When a Nb atom (bonded to H and 5 Cl) of intact adsorbed NbCl5 on 2×1-reconstructed Si(100) slab with both atoms of every dimer singly H-terminated (surface coverage 0.85 nm⁻²) is calculated with HSE06 ΔSCF on r2SCAN+rVV10 geometries (remark: its lab check passed, but had no case like this; its calibration, in a metal, may not carry over; less sure, as electrons probably drifted into a level that the hole pulls down; less sure for a transition metal in a compound), the Nb 3d5/2 core ionization energy (relative to the vacuum level of the surface with no adsorbate, calibrated using one experimental peak) is 212.31 eV. We ran r2SCAN ΔSCF on r2SCAN+rVV10 geometries on a Nb atom (bonded to 5 O) of gaseous pentaethoxoniobium (Nb(OEt)5) (molecule in vacuo) (remark: its lab check passed, but lacked some of these elements; its calibration, in a metal, may not carry over; less sure for a transition metal in a compound) and found that its Nb 3d5/2 binding energy (referenced to the vacuum level, calibrated to one measured line) is 212.08 eV. When a Nb atom (bonded to 5 Cl, and to 3 Rh of the surface) of intact adsorbed NbCl5 on bare Rh(111) surface (surface coverage 1.01 nm⁻²) is calculated with RPBE ΔSCF on r2SCAN+rVV10 geometries (remark: its lab check passed, but had no case like this; its calibration, in a metal, may not carry over; at best metastable, as a reacted form is lower; less sure for a transition metal in a compound), the Nb 3d5/2 XPS peak position on a Fermi-referenced binding-energy scale calibrated with one measured line is 204.42 eV. When a surface Nb atom (bonded to 10 Nb; level with the surface's top heavy atom; one of 16 alike) of bare Nb(110) surface is calculated with r2SCAN ΔSCF on r2SCAN+rVV10 geometries (remark: its lab check passed, but had no case like this), the Nb 3d5/2 XPS peak position on a Fermi-referenced binding-energy scale calibrated with one measured line is 202.59 eV, the niobium 3d5/2 core-electron binding energy shift (ΔCEBE) from the same level in the substrate is 0.33 eV, the initial-state component of the Nb 3d5/2 binding energy shift with respect to the substrate line is 0.45 eV and the relaxation contribution to the Nb 3d5/2 chemical shift with respect to the substrate peak is -0.12 eV.